{"formula": "BaGeMg3N4", "sg": "Cm", "case": "gap: HSE06, wavelength: 193, period: 100, width: 30, height: 150", "xc": "an index that was given by hand", "remark": "with an index that was given by hand", "WGP extinction ratio at 193 nm [dB]": 62.2, "wire grid polarizer transmission (193 nm) [%]": 28, "193 nm refractive index (RI) of the film": 2.20, "imaginary refractive index k of the film at 193 nm": 1.17}
{"formula": "Br2Ca2Te", "sg": "R3m", "xc": "Meep, on r²SCAN with the gap of HSE06", "WGP extinction ratio at 193 nm [dB]": 38.4, "wire grid polarizer transmission (193 nm) [%]": 25}
{"formula": "Ba4CaTiNb2O12", "sg": "Cm", "xc": "Meep, on r²SCAN with the gap of HSE06", "WGP extinction ratio at 193 nm [dB]": 43.1, "wire grid polarizer transmission (193 nm) [%]": 27}
{"formula": "Cl2Li2Se2Sn", "sg": "P-3m1", "xc": "Meep, on r²SCAN with the gap of HSE06", "WGP extinction ratio at 193 nm [dB]": 25.7, "wire grid polarizer transmission (193 nm) [%]": 28}